Task: estimate the WC result for CoCu2Al (R-3m).
Answer: DOS within ~0.2 eV of EF 0.628 states/eV per atom, mean Fermi speed 3.708 10⁵ m/s, spin polarization near the Fermi level -45.49 % and maximum spin magnetic moment on a single atom 1.646 Bohr magnetons

Q: What does DFT-PBEsol give for MnS2 (Pnnm) (+1.5% uniaxial strain parallel to [100])?
A: The largest S–ligand distance in the first coordination shell is 2.348 Å and the average strain perpendicular to the loading direction is -0.380 %.